First-principles data

| crystal | space group | method | remark | energy of formation [eV per atom] |
|---|---|---|---|---|
| ordered MgAu₂Se₁.₅S₂.₅ | No. 1 | HSE06 hybrid DFT | - | -0.41 |
| Zn₆TaV₃O₁₆ | No. 8 | HSE06 hybrid DFT | - | -2.06 |
| Ti₄GaC₂P | No. 187 | r2SCAN+SOC | - | -1.01 |
| YInS3 | Cmc21 | r2SCAN+D3(BJ)-ATM+SOC | - | -1.63 |
| MnPt₂Ni₉ | No. 164 | r2SCAN+rVV10 | doubtful: it includes the strain energy of another functional's geometry | -0.13 |
| La₂Ir₂Cu | No. 71 | rev-vdW-DF2 | doubtful: it includes the strain energy of another functional's geometry | -0.59 |
| CaSnS2 | P4/mmm | DFT (PBEsol) | - | -1.34 |
| Sr₈RuIr₃ | No. 221 | DFT-LDA | doubtful: it includes the strain energy of another functional's geometry | 0.07 |
| Ag₅Co | No. 123 | r2SCAN meta-GGA | - | 0.17 |
| Li₂CaSnTe₂Se₂ | No. 42 | TM | - | -0.99 |
| HfTaNi₆ | No. 187 | r2SCAN meta-GGA | - | -0.41 |
| MgPbSn₄Se₆ | No. 10 | AM05 | doubtful: it includes the strain energy of another functional's geometry | -0.55 |
| SrPdF₆ | No. 166 | r2SCAN meta-GGA | - | -2.57 |
| Ta₅ZrC₃ | No. 156 | AM05 | doubtful: it includes the strain energy of another functional's geometry | -0.62 |
| La2CuGa | Pmm2 | DFT (PBEsol) | - | -0.33 |
| BaYZn₂Ge₂ | No. 164 | HSE06 hybrid DFT | doubtful: it includes the strain energy of another functional's geometry | -0.62 |
| CuGa₃P₂Te₂ | No. 115 | SCAN+rVV10 | doubtful: it includes the strain energy of another functional's geometry | -0.31 |
| ScPdP | P-62m | vdW-DF2 | - | -1.05 |
| Ag₂Hf₂NbPO₁₀ | No. 5 | BLYP | - | -2.52 |
| InBPSb | No. 160 | r2SCAN meta-GGA | - | 0.18 |
| Ga4Sb3P | P-43m | DFT (PBEsol) | - | -0.14 |
| CuAu-I-type MnNi | - | HSE06 hybrid DFT | - | -0.43 |
| TaVAsP | No. 44 | r2SCAN meta-GGA | - | -0.76 |
| Sr2MgP2 | Cmc21 | PET-MAD-S 1.6 (machine-learned potential) | - | -1.24 |
| LiZrPdAl | No. 216 | WC | - | -0.65 |
| SrCdS₂O₈ | No. 164 | DFT (PBEsol) | - | -1.86 |
| GaB3As3Sb | Cm | PET-OMat-S (machine-learned potential) | - | 0.23 |
| MgLa₂ | No. 123 | AM05 | - | -0.05 |
| ordered K₀.₅Na₀.₅AuTe | No. 38 | r2SCAN meta-GGA | - | -0.66 |
| Ca₃BN₃ | No. 123 | r2SCAN meta-GGA | - | -1.27 |
| CsRbK2ZnSb2 | R3m | HSE06 hybrid DFT | - | -0.49 |
| ordered Cd₀.₄Hg₀.₆S₀.₆Se₀.₄ | No. 44 | r2SCAN meta-GGA | - | -0.45 |